First-principles data

MoWS4 (P-6m2), +1% biaxial strain in the (0001) plane | DFT (LDA) | V/N: 17.3 A^3/atom